Formula, Space group, Case, Functional, Cleavage energy [J/m2]
In2SeS, Cm, "2D slab, 2 layers thick", PET-OMAD-S+D3(BJ) (machine-learned potential), 0.50
Mo2Te3S, Cm, "2D slab, 1-layer slab", r²SCAN+rVV10, 0.35
InGaSe2, P3m1, "sheet, 2 layers", PBE+D3(BJ), 0.31
GaS, R-3m, "2D slab, 2 layers thick", PBE+D3(BJ), 0.30
Sb2SeTe2, R3m, "2D slab, 2 layers thick", PBE+D3(BJ), 0.50
ScTaS6, Pm, "2D slab, 1-layer slab", DFT-LDA, 0.30
CdCl2, R-3m, "sheet, 3 layers", PBE+D3(BJ), 0.20
3R-WS2, R3m, "2D slab, 1-layer slab", SevenNet-0+D3(BJ) (machine-learned potential), 0.53
Pt3Te2, I4/mmm, "2D slab, 4 layers thick", PBE+D3(BJ), 0.81
TiS2, P63/mmc, "2D slab, 4 layers thick", rev-vdW-DF2, 0.40
SbNbN2Cl2, R3m, "2D slab, 2 layers thick", PBE+D3(BJ), 0.31
HfSSe, P63mc, "2D slab, 2 layers thick", PBE+D3(BJ), 0.41